First-principles data

Within r²SCAN, Mg_Al in AlAs (aluminum arsenide) (charge state -1) is found to have a Mg–As interatomic distance (4 closest As neighbours) of 2.55 angstrom and a Mg–As stretching force constant for the 4 nearest As neighbors of 4.7 eV/Å².

anatase TiO2 with 2 Sb for Ti and 2 N for O in 8 formula units (lowest arrangement found, stress-free, space group Pmm2, the ideal anatase cell's axes a ≤ b) was studied in PBEsol on r²SCAN+rVV10 geometries (remark: not checked against measurements), where its average Born effective charge of N along the a axis equals -2.71 e, its mean Born effective charge Z*bb of N equals -1.39 e, its average c-axis Born charge of nitrogen equals -2.96 e, its average Born effective charge of O along the a axis equals -3.06 e, its mean Born effective charge Z*bb of O equals -3.13 e and its average c-axis Born charge of oxygen equals -2.76 e.

the gas-phase dissociation MoCpCl(CO)3 → MoCp(CO)3 + Cl was studied in r²SCAN-D4//ωB97X-D3(BJ) (remark: not checked against measurements), where its bond dissociation energy at 0 K equals 3.09 eV.

Within PBE0-D3(BJ), the gas-phase reaction In(OEt)3 → In(OH)(OEt)2 + C2H4 is found to have an imaginary frequency of the transition state (absolute value) of 1325 1/cm, a C···H separation in the TS structure for the bond undergoing scission of 1.601 angstrom, an O···C separation in the TS structure for the bond undergoing scission of 1.635 angstrom and a d(O-H) of the forming bond in the transition state of 1.115 angstrom.

A C atom (in C2H6N; bonded to 3 H and N; one of 2 alike) of reacted Mo(NtBu)2(NMe2)2 (split into C10H24MoN3 (on Mo) and C2H6N (on Mo)) on clean Mo(110) surface (adsorbed at a surface density of 0.65 × 10¹⁴ per cm²) was studied in PBEsol ΔSCF on r²SCAN+rVV10 geometries (remark: not checked against measurements; other products may be lower), where its core-level C 1s binding-energy shift (relative to C bonded to 3 H and N in gaseous Mo(NtBu)2(NMe2)2, after adding the adsorbate-free surface's work function) equals -0.60 eV.

the reaction Rh(C2H4)2(Cp)* → Rh(C2H4)(Cp)* + C2H4* on Rh(111) was studied in RPBE//rev-vdW-DF2 (remark: a lower path, on which other bonds change too, may exist; the reactant is unbound in this method, so this means little), where its activation barrier relative to the adsorbed reactant equals 1.50 eV.

Within PBE0-D3(BJ)//ωB97X-D3(BJ), the gas-phase dissociative electron attachment e⁻ + Hf(NEt2)4 → Hf(NEt2)3⁻ + NEt2 (remark: not checked against measurements) is found to have a thermodynamic threshold energy at 0 K of 3.91 eV.

B2H6(ads) on a-SiO2, OH site density 4.1 /nm² (0.69 intact molecules per nm²) was studied in ωB97M-V//r²SCAN+rVV10 (remark: the same calculation in r2SCAN+rVV10 missed its lab check; one small patch, and a learned potential made the glass; the surface is metastable, as it has a lower form), where its adsorption energy (negative if bound) equals -0.41 eV.